[DFT-HSE06] Ta4CN (space group C2/m), (010) surface, 9.3 Å film (remark: doubtful: it includes the strain energy of another functional's geometry): surface energy per unit area = 3.5 J m-2
[r2SCAN+rVV10] SnGe6Si (space group Cm, #8): calculated HOMO-LUMO energy gap ΔEHL = 0.000 eV
[PET-OMat-S (machine-learned potential)] In2Ga4As5Sb (space group Pm, #6), point defect Si(Ga) (site 1 of 4), 1 of 8 replaced: energy of substitution = 1.1 eV
[rev-vdW-DF2] demicheleite-(Cl) (bismuth sulfide chloride), neutral point defect Ar(i), 24-atom cell, μi = μi(pure element): defect formation enthalpy ΔHf = 1.8 eV
[DFT-r2SCAN] Co2Ir3Al5 (space group C2/m, #12): electronic density of states near the Fermi level (within about 0.4 eV) = 0.395 states/eV per atom
[DFT-PBEsol] Zr5Rh2Pt (space group Fmmm), neutral Rh vacancy, 32-atom cell, from the pure elements: defect formation enthalpy ΔHf = 1.8 eV
[DFT-r2SCAN] Sc3AsSe2(010) (space group C2/m, #12), 5.7 Å thick film: electronic density of states near the Fermi level (within about 0.2 eV) = 0.394 states/eV per atom
[DFT-PBEsol] Fe2Sn13 (space group P-1), (100) surface, 13.6 Å film: surface energy per unit area = 0.5 J m-2
[r2SCAN+D3(BJ)-ATM] SrBeSbH(11-20) (space group P3m1, #156), 8.4 Å thick film: ionisation energy = 4.5 eV
[DFT-HSE06] Sc6Ge2PTe3(010) (space group C2/m, #12), 17.7 Å thick film (remark: doubtful: it includes the strain energy of another functional's geometry): surface energy per unit area = 1.3 J m-2
[r2SCAN+D3(BJ)] CdBr2 (cadmium(II) bromide) (space group R-3m, #166), 2D slab, number of layers: 1: harmonic mean of the directional hole effective masses = 0.912 m0
[DFT (LDA)] NbPd14Ag (space group P4/mmm), neutral Pd vacancy (site 3 of 5), 32-atom cell: electronic density of states near the Fermi level (within about 0.4 eV) = 1.141 states/eV per atom